1. (010)-oriented Sc7V9O24 surface in P1, No. 1, O-terminated, with VO beneath, from the bulk band edges: r²SCAN+U valence band maximum below the vacuum level 4.02 eV
2. (010)-oriented ordered GeTe0.8S0.2 surface in Imm2, No. 44, Te-terminated, with Ge beneath and, on the other side, GeTe-terminated, with GeTe beneath: r²SCAN+rVV10 surface energy averaged over both terminations 0.31 J/m^2, average isotropic surface stress (positive = tensile) -0.2 N/m
3. Sr2DyCu2GaO7 in Ima2, (310) surface, ending in Cu over Ga, from the bulk band edges: DFT-r2SCAN (remark: 4f levels left out) electron affinity χ 3.89 eV
4. (101)-oriented Sr5Ge3 surface in I4/mcm, No. 140, terminated by half a plane of Sr, with Sr and Ge beneath: DFT-r2SCAN vacuum work function 2.59 eV
5. Y2Rh4GaSi3 in P-4m2, neutral Rh vacancy, site 2g at 0 0.5 0.64, Rh-rich: DFT-r2SCAN formation enthalpy 1.12 eV
6. (110)-oriented L21 YCu2In surface, YCu2In-terminated, with YCu2In beneath: DFT-r2SCAN γ_surf 1.33 J/m^2
7. brannerite-type cadmium metavanadate, vacant oxygen site, on the 4i (0.33, 0, 0.87) site: DD-RSH-CAM (remark: further charges may be stable) (2+/+) double donor level above the valence band 1.84 eV, (2+/+) double donor level below the conduction band 2.84 eV
8. (001)-oriented MgHfPt6 surface in P4/mmm, No. 123, MgPt-terminated, with 2 Pt beneath: DFT-r2SCAN vacuum work function 4.48 eV
9. InGa2Te3 in C2/m, No. 12, hydrogen at an interstitial site: r²SCAN+rVV10 with HSE06 band edges ZPL of the conduction-band-to-defect transition (initial charge state 0) 1.17 eV, E_rel (e⁻ capture at q = 0) 0.48 eV, avg. phonon energy (e⁻ capture at q = 0) 70 meV, classical CC-diagram barrier to nonradiative electron trapping by a defect of charge 0 0.26 eV, PL peak position for radiative electron capture by the 0 charge state 0.70 eV, luminescence band width at 300 K for capture of an electron by the defect with charge 0 0.46 eV
10. SrPbBr4 in P2/m, No. 10: r²SCAN+rVV10 ΔHf -1.69 eV atom⁻¹
11. Ca3Ga2P4 in C2/c, No. 15, silicon-on-gallium substitution, growth conditions giving the lowest defect formation energy: r²SCAN with HSE06 band edges formation energy (charge +1, Fermi level at VBM) -0.16 eV
12. Ta4Co5As5 in I-4, No. 82, tellurium-on-arsenic substitution, 2c site at fractional coordinates (0, 0.5, 0.25), growth optimized for forming this defect: r²SCAN with HSE06 band edges formation energy (charge +1, Fermi level at VBM) -0.74 eV, formation energy (charge 0, Fermi level at VBM) 1.09 eV
13. ordered SrSe0.2S0.8 in C2/m, No. 12, selenium-on-sulfur antisite, 4i site at (0.4, 0, 0.1), under the growth conditions most favorable for the defect: r²SCAN+rVV10 with HSE06 band edges formation energy (charge +1, Fermi level at VBM) -0.02 eV, formation energy (charge 0, Fermi level at VBM) 0.04 eV
14. Al2O3, Fe migration by the interstitial mechanism, θ-phase, charge +3, unpaired electrons: 5: RPA+ on HSE06's orbitals (remark: this method missed its lab check) migration energy barrier in the [0 1 0] direction 0.55 eV
15. Ba2LaTaO6 in C2/m, No. 12, vacant tantalum site, growth conditions giving the lowest defect formation energy: r²SCAN with HSE06 band edges (remark: further charges may be stable) formation energy with the Fermi level at midgap 3.85 eV
16. silicon-I, hydrogen at an interstitial site complexed with substitutional palladium: DFT-r2SCAN Eb for (Pd_Si–H_i)^{•} formed from Pd_Si^{×} + H_i^{•} (energy cost of separating the pair) 1.21 eV, Eb for (Pd_Si–H_i)^{×} formed from Pd_Si′ + H_i^{•} (energy cost of separating the pair) 1.58 eV, Eb for (Pd_Si–H_i)′ formed from Pd_Si^{×} + H_i′ (energy cost of separating the pair) 1.44 eV